Computed values

Within r2SCAN+rVV10, the Al(111)/ZrSe2 monolayer contact is found to have an unrelaxed interfacial cleavage energy of 0.609 J/m2, an interlayer distance of 2.776 angstrom, a WF of the contact of 4.058 eV and a sheet-induced vacuum level shift of 0.984 eV.
Within r2SCAN+rVV10, the Sn(100)/MoSSe monolayer (S side down) contact is found to have an unrelaxed interfacial cleavage energy of 0.437 J/m2, an interlayer distance of 3.205 angstrom, a WF of the contact of 4.222 eV and a sheet-induced vacuum level shift of -0.150 eV.
the Pt(111)/SnSe2 monolayer contact was studied in r2SCAN+rVV10, where its unrelaxed interfacial cleavage energy equals 1.850 J/m2, its interlayer distance equals 2.161 angstrom, its WF of the contact equals 5.822 eV and its sheet-induced vacuum level shift equals -0.750 eV.
the Ti(0001)/BiOBr monolayer contact was studied in r2SCAN+rVV10 (remark: the sheet didn't stay whole), where its unrelaxed interfacial cleavage energy equals 3.736 J/m2, its interlayer distance equals 2.052 angstrom, its WF of the contact equals 4.756 eV and its sheet-induced vacuum level shift equals 0.266 eV.